Simulation summary

formula, space group, theory, remark, B/G, longitudinal wave speed cL [km/s], shear sound velocity [km/s], mean sound speed [km/s], Debye temperature (ΘD) [K], "κph,min [W m⁻¹ K⁻¹]"
La3Ni2PtSn3, P-62m, r2SCAN, "metallic, and in good metals electrons carry most of the heat", 1.95, 4.16, 2.30, 2.56, 269, 0.61
As2 Se1 Te1 Zr2, Imm2, r2SCAN, "metallic, and in good metals electrons carry most of the heat", 1.46, 5.10, 3.05, 3.38, 359, 0.80
ScIrSi2, Pnma, r2SCAN, "metallic, and in good metals electrons carry most of the heat", 1.57, 6.09, 3.57, 3.96, 476, 1.2
Sc2NiAl4Si2, I4/mmm, r2SCAN, "metallic, and in good metals electrons carry most of the heat", 1.59, 7.57, 4.43, 4.91, 575, 1.4
Ru5 Ti4 W1, P4/mmm, r2SCAN, "metallic, and in good metals electrons carry most of the heat", 2.12, 6.32, 3.40, 3.80, 464, 1.2
Rh1 Sc1 Te1, F-43m, r2SCAN, -, 2.31, 5.07, 2.65, 2.97, 322, 0.77
Nb2 S3 Te1, Pm, r2SCAN+rVV10, -, 1.55, 3.90, 2.30, 2.55, 271, 0.61
C22H14N4O4, P-1, r2SCAN+rVV10, -, 2.14, 4.08, 2.19, 2.44, 336, 1.0